First-principles data

* SnSi4 (Cm, monoclinic), neutral silicon-site vacancy (site 5 of 8), supercell size: 30 atoms, chemical potential limit: Si-rich: PBE (remark: doubtful: it includes the strain energy of another functional's geometry) defect formation energy 2.8 eV
* Cu2InGaO4 (P-3m1, trigonal), neutral oxygen-site vacancy (next to 1 Cu and 3 Ga), 32-atom supercell, referenced to the pure elements: PBEsol defect formation energy 4.3 eV
* Cu3Au-type MnZn3, neutral manganese-site vacancy, supercell size: 32 atoms, chemical potential limit: Mn-rich: vdW-DF-C09 (remark: not the ground state; doubtful: it includes the strain energy of another functional's geometry) defect formation energy 1.3 eV
* L12 Cu3Ag, neutral copper-site vacancy, supercell size: 32 atoms, chemical potential limit: Ag-rich: r2SCAN defect formation energy 0.9 eV
* Ta3Nb5N8 (Pm), neutral N vacancy (site 3 of 4), 32-atom cell, from the pure elements: LDA (remark: doubtful: it includes the strain energy of another functional's geometry) defect formation energy 4.1 eV
* W3MoSi8 (P2/m), neutral W vacancy (site 2 of 2), 24-atom cell, from the pure elements: PET-OMat-S (machine-learned potential) defect formation energy 3.5 eV
* Ga4PAs3 (Pmm2, orthorhombic), neutral arsenic antisite on the phosphorus site, 32-atom supercell, referenced to the pure elements: PBEsol (remark: doubtful) defect formation energy 0.2 eV
* Cu2Ga2S3Se (C2, monoclinic), neutral copper antisite on the gallium site, 32-atom supercell, referenced to the pure elements: PBEsol defect formation energy 1.3 eV
* GaAl5Sb6 (Pm), neutral Sb vacancy (site 3 of 6), 24-atom cell, from the pure elements: PBE+D3(BJ) (remark: doubtful: it includes the strain energy of another functional's geometry) defect formation energy 3.4 eV
* wurtzite magnesium oxide, neutral oxygen-site vacancy, supercell size: 36 atoms, chemical potential limit: O-rich: PBEsol defect formation energy 6.2 eV
* W2Mo2SeTe7 (Pm, monoclinic), neutral tellurium antisite on the tungsten site (next to 2 Mo and 6 Te), 24-atom supercell, referenced to the pure elements: PBE+D3(BJ) defect formation energy 2.1 eV
* Mo2STe3 (P3m1, trigonal), neutral tellurium-site vacancy (site 2 of 3), 24-atom supercell, referenced to the pure elements: rev-vdW-DF2 defect formation energy 2.5 eV
* TiZrPTe2, neutral tellurium-site vacancy (next to 3 Ti) in a sheet, 35-atom supercell, referenced to the pure elements: PBE (remark: doubtful: it includes the strain energy of another functional's geometry) defect formation energy 1.6 eV
* GaAlP2 (Pmn21, orthorhombic), neutral gallium-site vacancy, 32-atom supercell, referenced to the pure elements: PBE defect formation energy 4.6 eV
* TaNb2N3 (P-6m2, hexagonal), neutral nitrogen self-interstitial, 24-atom supercell, referenced to the pure elements: PBE (remark: doubtful: it includes the strain energy of another functional's geometry) defect formation energy 5.2 eV
* Zn4SO3 (P-43m, cubic), neutral zinc-site vacancy, 32-atom supercell, referenced to the pure elements: PBE defect formation energy 4.3 eV